DFT results

Q: What does HSE give for V₂In [I4/mmm] (-3% biaxial strain in the (001) plane) (remark: without LO-TO splitting)?
A: The highest optical phonon frequency at Γ is 339 cm-1.